DFT results

When InAl2NAs2 in P3m1, trigonal is calculated with PET-OMAD-S (machine-learned potential), the bulk modulus B0 is 79 GPa. We ran DFT (PBEsol) on WCuAl4 in I4/mmm and found that its bulk modulus B0 is 116 GPa. We ran hybrid DFT (HSE06) on NiPtBr6 in R-3 (remark: not the ground state) and found that its bulk modulus B0 is 34 GPa. We ran DFT (r2SCAN) on hexagonal diamond (carbon) and found that its bulk modulus B0 is 451 GPa. Experimentally, C (diamond, Fd-3m) has a bulk modulus of 442 GPa (isothermal).